{"formula": "alpha-Al2O3", "sg": "R-3c", "case": "Ge on Al's site, charge +1, atom: Al with 6 O at 1.83 to 2.01 Å, 2.7 Å from the defect", "xc": "r2SCAN ΔSCF", "remark": "such values missed their lab check, which had only other elements", "Al 2p binding energy shift with respect to the pristine bulk [eV]": 0.55, "initial-state term of ΔE_B(Al 2p) (defective minus perfect crystal) [eV]": 0.54, "final-state contribution to the Al 2p core-level shift relative to the perfect crystal [eV]": 0.01}
{"formula": "non-crystalline Al₂O₃ layer over a non-crystalline SiO₂ underlayer", "case": "Al atom (bonded to 4 O at 1.72 to 1.88 Å; 3.9 Å from the defect's centre; 4.7 Å into the amorphous Al2O3 from the interface) at interstitial H (charge +1; 5.1 Å into the amorphous Al2O3 from the interface) in a stack", "xc": "r2SCAN ΔSCF on HSE06 geometries", "remark": "atoms' shifts narrowly missed their lab check; one small model of the interface; includes a wider rearrangement of the stack; the frozen core made Al's shifts 12% off in test molecules", "Al 2p core-level shift (CLS) referenced to the same atom in the defect-free cell [eV]": 0.33}
{"formula": "wurtzite AlN", "case": "N self-interstitial paired with a H interstitial (Nᵢ–Hᵢ), charge 0, atom: Al with 5 N at 1.87 to 2.10 Å, 1.9 Å from the defect", "xc": "HSE06 ΔSCF on r2SCAN geometries", "remark": "such values missed their lab check, which had only other elements", "Al 2p binding energy shift with respect to the pristine bulk [eV]": 0.07}